Calculations on chalcopyrite AgAlTe2 (biaxially strained by +1.5% in the (001) plane) with DFT-LDA yield a mean electron mass of 0.09 m_e.
Calculations on cubic perovskite CsF3Pb (P = 2 GPa) with PBE+D3(BJ) yield a mean electron mass of 0.41 m_e.